Calculated properties

At the GW (G0W0@PBE) level, NaLi3H4 (space group Pmmm) (+1.5% biaxial strain in the (100) plane, other dimensions held) shows a computed band gap of 5.20 eV.
According to GW (G0W0@PBEsol), PbSnSSe (space group R3m) (remark: doubtful: the step to a band edge, which was taken from another method's bands, may not hold here) has a computed band gap of 0.00 eV.
According to GW (G0W0@PBE), HfSSe (space group P3m1) (at 1 GPa) has a computed band gap of 1.18 eV.
At the GGA-PBE level, Al2O3 (space group R-3) shows a computed band gap of 5.66 eV. Experiment gives Al2O3 (α, R-3c) a band gap of 8.8 eV (direct).
At the WC level, GaLaO₄Sr (space group I4mm) (+1.5% biaxial strain in (110), no Poisson relaxation) shows a computed band gap of 3.27 eV.
At the HSE level, Li₃PS₃Se (space group Aem2) shows a computed band gap of 3.48 eV.
According to GW (G0W0@LDA), ordered Ga₀.₅Al₀.₅Sb (space group P3m1) has a computed band gap of 0.69 eV.
According to rSCAN, CuPt-type In₀.₅Ga₀.₅As (remark: doubtful: the gap is so narrow that the bands may be crossed or inverted) has a computed band gap of 0.11 eV. Experiment gives In0.5Ga0.5As (alloy, F-43m) a band gap of 0.81 eV.